{"formula": "vacuum-separated Hf0.5Zr0.5O2 (001) slab containing 6 cation planes and constructed from the non-centrosymmetric orthorhombic structure (space group Pca2_1)", "case": "polar axis c, Hf and Zr in alternate planes, at +3% biaxial strain, bare, faces named by its polarization as cut", "xc": "r2SCAN+rVV10", "remark": "not checked against measurements; the film left that phase as it relaxed, and what it became depends on the search", "effective coordination number CN_eff for cation plane 1, starting from the surface with positive polarization charge": 5.1, "effective coordination number CN_eff for cation plane 2, starting from the surface with positive polarization charge": 6.6, "effective coordination number CN_eff for cation plane 3, starting from the surface with positive polarization charge": 6.7, "effective coordination number CN_eff for cation plane 4, starting from the surface with positive polarization charge": 6.7, "effective coordination number CN_eff for cation plane 5, starting from the surface with positive polarization charge": 6.6, "effective coordination number CN_eff for cation plane 6, starting from the surface with positive polarization charge": 5.1}
{"formula": "GaF3(01-12), fivefold site", "case": "reaction Ga(PMe3)* + 3 F* → Ga vacancy + GaF3(PMe3)(g) at a top Ga atom (originally bonded to 5 F), 2.01 nm² surface cell", "xc": "HSE06-D3(BJ)//r2SCAN+rVV10", "remark": "not checked against measurements", "E_des(etch product) [eV]": 4.98}
{"formula": "amorphous ternary oxide containing indium and gallium in a mole ratio of 1 to 1", "case": "Ga atom (neighbours O at 1.81, 1.85 and 1.94 Å; nearest metal Ga at 2.97 Å; 1.79 Å from the defect) with the most spin in its sphere at an O vacancy holding two H (charge +1; as H2; the missing O was bonded to 1 In and 2 Ga; nearest metals Ga at 1.8 Å, In at 2.1 Å, Ga at 3.0 Å, Ga at 3.0 Å and Ga at 3.2 Å)", "xc": "LAK on r2SCAN geometries", "remark": "a learned potential made the glass; it may ionize in a larger cell; this form is never the stable one in HSE06", "s-channel spin population in the atom's projector augmented-wave sphere [electrons]": 0.099, "on-site p spin magnetisation within the PAW radius [electrons]": 0.091, "nd↑ − nd↓ in the atom's PAW sphere [electrons]": 0.003}
{"formula": "gas-phase dissociation CuCp(SMe2)⁻ (in loosely held pieces) → Cu(SMe2) + Cp⁻", "xc": "ωB97M-V//ωB97X-D3(BJ)", "remark": "not checked against measurements", "reaction energy for dissociation at 0 K [eV]": 1.73}